Calculations on the (130) facet of Ge16 Hf6 Sc1 Ta1 (C2) with RPBE (remark: on the HfTaGe6 side of (130), next to Hf and Ta) yield an energy of H2's fragments side by side in RPBE of -0.25 eV.
With RPBE, we obtain for the (100) facet of Bi2 K6 O1 (C2/m) (remark: on (100), next to K and O) an energy of H2's fragments side by side in RPBE of -0.69 eV.